Calculated properties

Formula; Symmetry; Method; Result
BaAg3Si; P4/nmm; DFT-r2SCAN; "mean Bader charge on barium atoms 1.29 e; mean Bader charge on silver atoms -0.34 e; mean Bader charge on silicon atoms -0.26 e"
ScSi; Cmcm; DFT-r2SCAN; "mean Bader charge on scandium atoms 1.45 e; mean Bader charge on silicon atoms -1.45 e"
Au2 Cu3 Mn1; Fddd; DFT-r2SCAN; "mean Bader charge on manganese atoms 0.95 e; mean Bader charge on copper atoms 0.14 e; mean Bader charge on gold atoms -0.68 e"
Ni3 Sc1; Pm-3m; DFT-r2SCAN; "mean Bader charge on scandium atoms 1.50 e; mean Bader charge on nickel atoms -0.50 e"
Ag5 Al2; P-1; DFT-r2SCAN; "mean Bader charge on silver atoms -0.40 e; mean Bader charge on aluminum atoms 0.99 e"
Al2 Cu1 S1 Se3; P1; DFT-r2SCAN; "mean Bader charge on copper atoms 0.58 e; mean Bader charge on aluminum atoms 2.25 e; mean Bader charge on selenium atoms -1.22 e; mean Bader charge on sulfur atoms -1.40 e"
Ni1 Pt1 Ta1 Ti1; P4mm; DFT-r2SCAN; "mean Bader charge on titanium atoms 1.35 e; mean Bader charge on tantalum atoms 0.45 e; mean Bader charge on nickel atoms -0.52 e; mean Bader charge on platinum atoms -1.28 e"
Ce3 N6 U1; R-3; DFT-r2SCAN; "mean Bader charge on cerium atoms 2.09 e; mean Bader charge on uranium atoms 2.52 e; mean Bader charge on nitrogen atoms -1.47 e"
Ag1 Zn1 Zr2; P4/mmm; DFT-r2SCAN; "mean Bader charge on zirconium atoms 1.08 e; mean Bader charge on silver atoms -1.07 e; mean Bader charge on zinc atoms -1.10 e"
ordered Ga0.5Al0.5N; Pmc21; DFT-r2SCAN; "mean Bader charge on gallium atoms 1.65 e; mean Bader charge on aluminum atoms 2.49 e; mean Bader charge on nitrogen atoms -2.07 e"
Ba4 O8 Sb1 Tl1; Cmmm; DFT-r2SCAN; "mean Bader charge on thallium atoms 1.57 e; mean Bader charge on barium atoms 1.56 e; mean Bader charge on antimony atoms 2.98 e; mean Bader charge on oxygen atoms -1.35 e"
I1 O4 Sr1 Tc1; C2/m; r2SCAN+rVV10; "mean Bader charge on strontium atoms 1.67 e; mean Bader charge on technetium atoms 2.64 e; mean Bader charge on oxygen atoms -0.90 e; mean Bader charge on iodine atoms -0.71 e"
Au4 La1 Zn2; I4/mmm; DFT-r2SCAN; "mean Bader charge on lanthanum atoms 1.69 e; mean Bader charge on gold atoms -0.66 e; mean Bader charge on zinc atoms 0.48 e"
MnRhPdAl; I-4m2; DFT-r2SCAN; "mean Bader charge on manganese atoms 0.84 e; mean Bader charge on rhodium atoms -1.45 e; mean Bader charge on palladium atoms -1.19 e; mean Bader charge on aluminum atoms 1.79 e"
Ga5 Rh6 Sn1; Cmmm; DFT-r2SCAN; "mean Bader charge on rhodium atoms -0.66 e; mean Bader charge on gallium atoms 0.64 e; mean Bader charge on tin atoms 0.78 e"
Zr4GeTe5; C2/m; r2SCAN+rVV10; "mean Bader charge on zirconium atoms 1.65 e; mean Bader charge on germanium atoms -1.84 e; mean Bader charge on tellurium atoms -0.95 e"
BaTi(PO4)2; C2/m; DFT-r2SCAN; "mean Bader charge on barium atoms 1.72 e; mean Bader charge on titanium atoms 2.46 e; mean Bader charge on phosphorus atoms 3.89 e; mean Bader charge on oxygen atoms -1.50 e"
Co1 Fe6 Pt12; R-3; DFT-r2SCAN; "mean Bader charge on iron atoms 0.87 e; mean Bader charge on cobalt atoms 0.71 e; mean Bader charge on platinum atoms -0.49 e"
As4 Cr3 Rh1; P2/m; DFT-r2SCAN; "mean Bader charge on chromium atoms 0.97 e; mean Bader charge on rhodium atoms -0.12 e; mean Bader charge on arsenic atoms -0.70 e"
Ca1 Ni1; Cmcm; DFT-r2SCAN; "mean Bader charge on calcium atoms 1.27 e; mean Bader charge on nickel atoms -1.27 e"
SrY4Se6; Cmcm; r2SCAN+rVV10; "mean Bader charge on strontium atoms 1.53 e; mean Bader charge on yttrium atoms 1.82 e; mean Bader charge on selenium atoms -1.47 e"
K3LuV2O8; P21/m; DFT-r2SCAN; "mean Bader charge on potassium atoms 0.86 e; mean Bader charge on lutetium atoms 2.27 e; mean Bader charge on vanadium atoms 2.24 e; mean Bader charge on oxygen atoms -1.17 e"
Ce1 Ni2 Sb2; P4/nmm; DFT-r2SCAN; "mean Bader charge on cerium atoms 1.52 e; mean Bader charge on nickel atoms -0.41 e; mean Bader charge on antimony atoms -0.34 e"
C4H14O8P2Zn; C2/c; r2SCAN+rVV10; "mean Bader charge on zinc atoms 1.42 e; mean Bader charge on hydrogen atoms 0.30 e; mean Bader charge on carbon atoms -0.34 e; mean Bader charge on phosphorus atoms 3.65 e; mean Bader charge on oxygen atoms -1.45 e"
Ba2 Ge2 Sr1; C2/c; DFT-r2SCAN; "mean Bader charge on barium atoms 1.13 e; mean Bader charge on strontium atoms 1.25 e; mean Bader charge on germanium atoms -1.76 e"
Ca2 La1 Mn2 O7; Cmcm; r2SCAN+U; "mean Bader charge on calcium atoms 1.59 e; mean Bader charge on lanthanum atoms 2.15 e; mean Bader charge on manganese atoms 1.90 e; mean Bader charge on oxygen atoms -1.30 e"
Cu1 O1 Sc1 Se1; P4/nmm; DFT-r2SCAN; "mean Bader charge on copper atoms 0.35 e; mean Bader charge on scandium atoms 2.02 e; mean Bader charge on oxygen atoms -1.34 e; mean Bader charge on selenium atoms -1.03 e"
Rb3Pb2PuS6; C2/m; r2SCAN+rVV10; "mean Bader charge on rubidium atoms 0.80 e; mean Bader charge on lead atoms 1.07 e; mean Bader charge on plutonium atoms 1.96 e; mean Bader charge on sulfur atoms -1.08 e"
In3 Pd2 Y1; Immm; DFT-r2SCAN; "mean Bader charge on yttrium atoms 1.73 e; mean Bader charge on palladium atoms -1.10 e; mean Bader charge on indium atoms 0.16 e"
Ca4 Ga2 Sn5; P2/m; DFT-r2SCAN; "mean Bader charge on calcium atoms 1.31 e; mean Bader charge on gallium atoms -0.70 e; mean Bader charge on tin atoms -0.77 e"
Ca5Sn2Bi; I4/mcm; DFT-r2SCAN; "mean Bader charge on calcium atoms 1.31 e; mean Bader charge on tin atoms -1.99 e; mean Bader charge on bismuth atoms -2.23 e"
Mn1 Se2 Zn1; P3m1; DFT-r2SCAN; "mean Bader charge on zinc atoms 0.84 e; mean Bader charge on manganese atoms 1.13 e; mean Bader charge on selenium atoms -0.99 e"